Computed values

Pd3PtCu2Al2 [Fmm2, #42] by PBEsol => bulk modulus B_0 190 GPa
ordered GaP0.125As0.875 [I-42m, #121], Pb(Ga) (next to 3 As and 1 P), sublattice concentration 1/16 by r²SCAN (remark: doubtful) => energy of substitution 2.0 eV
HfSnS4 [C2/m, #12], neutral Hf(i), supercell size: 36 atoms, reference: pure elements by MACE-MPA-0+D3(BJ) (machine-learned potential) => defect formation energy -3.4 eV
Mg8Bi (100) [I4/mmm, #139], 9.7 Å thick layer by SevenNet-0 (machine-learned potential) => E_surf 0.5 J/m²
SnSi6C [Cm], (010) surface, 5.5 Å film by TM (remark: doubtful: it includes the strain energy of another functional's geometry) => E_surf 1.1 J/m²
ZrNb3CN3 [P3m1, #156], O(N) (site 1 of 3), sublattice concentration 1/12 by HSE06 => electronic DOS in a window of about ±0.4 eV centered on the Fermi energy 0.294 states/eV per atom
Y3C (010) [Immm, #71], 9.9 Å thick layer by HSE06 (remark: doubtful: it includes the strain energy of another functional's geometry) => E_surf 0.8 J/m²
ordered Ga0.25Al0.75As0.5P0.5 [Pm, #6] by HSE06@PBE => theoretical bandgap 2.1 eV
ordered K0.5Rb0.5CdF3 [Fm-3m, #225] by PBEsol => isotropic shear modulus μ (Hill approximation) 23.37 GPa, Hill-averaged Young's modulus 62.40 GPa, max. Γ phonon freq. (computed cell) 505.7 1/cm, Poisson's ratio (Voigt–Reuss–Hill average) 0.335, speed of sound (longitudinal, polycrystalline) 4.583 km s⁻¹, S-wave velocity of the polycrystalline material 2.282 km s⁻¹
hcp Au [P63/mmc] by r²SCAN => electronic DOS in a window of about ±0.2 eV centered on the Fermi energy 0.283 states/eV per atom, Fermi-surface average of v_F 13.42 10⁵ m/s
HfZr4Ti2N7 [R3m, #160], C(N) (site 2 of 7), 14.3% C-doped by r2SCAN+SOC => electronic DOS in a window of about ±0.4 eV centered on the Fermi energy 0.338 states/eV per atom
TiVO4 (110) [C2221, #20], 13.8 Å thick layer by r²SCAN => ionization potential (IP) 5.4 eV